DFT results

LDA gives monoclinic ordered Cd0.25Hg0.5Zn0.25S (space group Cm, #8) a calculated minimum direct band gap of 0.211 eV. r²SCAN predicts that tetragonal Na2Se4TaTl (space group I-42m, #121) has a harmonic mean of the directional hole effective masses of 0.733 m₀. HSE12s predicts that P2Se3 (space group P-3m1) has a calculated band gap of 0.45 eV. BEEF-vdW gives tetragonal Re2V (space group I4/mmm, #139) an atomic volume of 14.3 Å³/atom. DD-RSH-CAM gives orthorhombic Ba3O7Sn2 (space group Cmmm, #65) ((001) in-plane biaxial strain of +2%) a calculated minimum direct band gap of 4.796 eV. vdW-DF3-opt1 predicts that CuAg (space group P4/nmm) has a formation enthalpy of 0.06 eV/atom. GFN1-xTB (tight binding) gives orthorhombic CGeSi5Sn (space group Pmm2, #25) a lowest optical-branch frequency at the BZ center (negative for an imaginary mode) of 52.99 1/cm. rVV10 gives orthorhombic Ag2CdGeSe2Te2 (space group Fmm2, #42) (remark: doubtful: it includes the strain energy of another functional's geometry) a formation enthalpy of -0.14 eV/atom. PBEsol predicts that orthorhombic B2NbRe (space group Amm2, #38) has a mean density of states in a window of roughly ±0.2 eV centred on EF of 0.437 states/eV per atom, a mean Fermi speed of 5.792 10⁵ m/s, a shear modulus (VRH average) of 176.9 GPa, a modulus of elasticity (Hill average) of 449.2 GPa, a ν_VRH of 0.270 and a longitudinal wave speed cL in a polycrystal of 6.852 km s⁻¹. HSE06+D3(BJ) gives tetragonal SeTa2 (space group P4/nmm, #129) a lowest optical-branch frequency at the BZ center (negative for an imaginary mode) of 67.08 1/cm. r2SCAN+D3(BJ) gives tetragonal ordered Cs0.5K0.5LiTe (space group P4mm, #99) a mean high-frequency relative permittivity of 4.204, a directionally averaged long-wavelength refractive index of 2.050 and an optical anisotropy Δn (ne − no) of -0.071. PBEsol gives InGa3Sb2As2 (space group Pm) a formation enthalpy of -0.15 eV/atom. PET-OMat-S (machine-learned potential) gives Ba4SrTe5 (space group I4/mmm) a lowest optical-branch frequency at the BZ center (negative for an imaginary mode) of 25.59 1/cm. PBEsol gives monoclinic CdMg4O6Zn (space group P2/m, #10) a lattice parameter a of 5.286 Å, a lattice parameter b of 3.042 Å, a lattice constant c of 7.500 Å, a D_calc of 5.108 g cm⁻³, a mean nearest-neighbor separation of 2.117 Å and a β angle of the conventional unit cell of 90.10 °. SevenNet-0 (machine-learned potential) gives cubic COSc6Zn2 (space group Fm-3m, #225) (remark: doubtful: the cell and its end members may not have kept one structure) an enthalpy of mixing ΔH_mix from the Pm-3m end members Sc3ZnO and Sc3ZnC of -39.13 meV atom⁻¹. PBEsol gives tetragonal ordered Hf0.25Zr0.5Ti0.25O2 (space group I-42m, #121) ((001) in-plane biaxial strain of -1%) a lowest optical-branch frequency at the BZ center (negative for an imaginary mode) of 104.2 1/cm.